Calculated properties

r²SCAN+U+rVV10 gives NiSc2SbO6 (P-1) a largest local moment of 1.69 μB, a magnetisation μ_0M of 0.00 T and a lowest energy among non-FM spin configurations, referenced to FM of -0.8 meV per magnetic atom.

r²SCAN+rVV10 predicts that Cr9Te (P4/mmm) (remark: the magnetic order is undecided) has a largest local moment of 3.29 μB, a magnetisation μ_0M of 0.32 T and an absolute spin polarisation at the Fermi level of 14 %.

HSE06 hybrid DFT predicts that ScMoO3 (No. 2) has a largest local moment of 1.45 μB and a magnetisation μ_0M of 0.00 T.

r²SCAN+rVV10 gives Mg2Cr2S5 (No. 26) (remark: the magnetic order is undecided) a largest local moment of 2.79 μB, a magnetisation μ_0M of 0.43 T and a lowest energy among non-FM spin configurations, referenced to FM of 0.0 meV per magnetic atom.

r2SCAN meta-GGA predicts that Cr2CoGa (No. 51) (remark: the magnetic order is undecided) has a largest local moment of 2.50 μB, a magnetisation μ_0M of 0.00 T and an absolute spin polarisation at the Fermi level of 0.00 %. When Cr2CoGa (phase not stated) is measured, the saturation magnetisation is 0.0528 T (possibly incomplete atomic order).

r²SCAN+U predicts that FeAlRh2O6 (No. 8) has a largest local moment of 3.62 μB, a magnetisation μ_0M of 0.00 T and a lowest energy among non-FM spin configurations, referenced to FM of -194 meV per magnetic atom.

r2SCAN meta-GGA predicts that NiPd (No. 166) has a largest local moment of 1.04 μB, a magnetisation μ_0M of 0.52 T and an absolute spin polarisation at the Fermi level of 45 %.

r²SCAN+U+rVV10 gives Cr2SnO5 (No. 15) a largest local moment of 2.36 μB, a magnetisation μ_0M of 0.00 T and a lowest energy among non-FM spin configurations, referenced to FM of -64 meV per magnetic atom.